| compound | symmetry | case | method | N(E) within ~0.4 eV of E_F [states/eV per atom] |
|---|---|---|---|---|
| ScSe | P-6m2 | Br substituting for Se, 1 in 18 | DFT-LDA | 1.014 |